| Formula | Symmetry | Theory | V/N [Å3/atom] |
|---|---|---|---|
| Pd6AuIn8 | R-3 | PET-OMat-S (machine-learned potential) | 20.6 |